First-principles data

r²SCAN+rVV10 gives the (11-20) surface of MgInVCl6 in P312 (9.5 Å film) a valence band maximum below the vacuum level of 6.31 eV. DFT-PBEsol gives the (010) monoclinic Zn₂HgSSe₂ surface in Cm (8.0 Å film) a valence band maximum below the vacuum level of 5.65 eV. r²SCAN+rVV10 predicts that the (112̄0) trigonal InMnCsCl₆ surface in P312 (13.1 Å film) has a valence band maximum below the vacuum level of 6.60 eV. HSEsol predicts that the (010) surface of Sn3GeO8 in Immm (9.9 Å film) has a valence band maximum below the vacuum level of 8.36 eV. vdW-DF predicts that the (001) monoclinic FeAsO₄ surface (11.0 Å film) (remark: not the ground state) has a valence band maximum below the vacuum level of 6.20 eV. HISS predicts that a (110)-oriented film of ScRbO₂ (about 10 Å thick (on the ordered crystal's own axes), with Cs for the outermost Rb) has a valence band maximum below the vacuum level of 5.41 eV. SOGGA gives the (112̄0) trigonal MgRbSbBr₆ surface in P312 (14.1 Å film) a valence band maximum below the vacuum level of 6.60 eV. DFT-PBEsol gives the (010) surface of BiTaO4 in Cm (5.9 Å film) a valence band maximum below the vacuum level of 5.61 eV. r²SCAN+SOC predicts that the (010) orthorhombic Na₂CsF₃ surface in Immm (4.6 Å film) has a valence band maximum below the vacuum level of 6.68 eV. MS0 gives a substitutional As impurity at the P site (As_P) in a sheet of AlNaP₂Se₆ (25% As) a valence band maximum below the vacuum level of 6.45 eV. HISS gives the (001) surface of Ag2SeO4 in Fddd (15.7 Å film) a valence band maximum below the vacuum level of 7.99 eV. DFT (LDA) predicts that the (100) surface of Mg2Cd3Te5 in Imm2 (9.2 Å film) has a valence band maximum below the vacuum level of 5.72 eV. EV93 gives a nanosheet of InSbSe₃ a valence band maximum below the vacuum level of 4.87 eV. HSE06+D3 predicts that a nanosheet of orthorhombic AgHS in Aem2 (2 layers) has a valence band maximum below the vacuum level of 6.09 eV. DFT-HSE06 gives the (112̄0) trigonal VTa₂O₆ surface in P3̄1m (5.2 Å film) a valence band maximum below the vacuum level of 4.80 eV. HISS gives the (112̄0) rhombohedral ScRbS₂ surface in R3̄m (5.7 Å film) a valence band maximum below the vacuum level of 4.97 eV. HISS predicts that the (112̄0) trigonal Sn₂SrTe₃ surface in P3̄m1 (4.5 Å film) has a valence band maximum below the vacuum level of 5.22 eV. MVS gives the (100) tetragonal KCsS surface in P4/nmm (12.6 Å film) a valence band maximum below the vacuum level of 3.11 eV. HSEsol gives the (010) monoclinic CdSr₂TeO₆ surface in C2/m (8.6 Å film) a valence band maximum below the vacuum level of 7.12 eV. vdW-DF2 gives the (001) orthorhombic Mg₂GeO₄ surface in Fddd (10.8 Å film) a valence band maximum below the vacuum level of 7.17 eV. DFT (LDA) predicts that the (010) surface of K2S2O5 in P21/m (6.1 Å film) has a valence band maximum below the vacuum level of 5.58 eV. SCAN predicts that the (001) surface of ZrTiO4 in P21 (15.3 Å film) has a valence band maximum below the vacuum level of 4.09 eV. DFT-HSE06 gives the (001) monoclinic RuMgO₄ surface in P2/c (12.6 Å film) a valence band maximum below the vacuum level of 6.55 eV. HSE12 predicts that the (11-20) surface of Li6NCl3 in P-3m1 (5.4 Å film) has a valence band maximum below the vacuum level of 4.08 eV.